Simulation summary

Within DFT (PBE), Ca2AlNbO6 in #123 is found to have a formation energy of -2.91 eV per atom.

Within DFT (PBEsol), NiFe2 in #164 is found to have a formation energy of 0.06 eV per atom.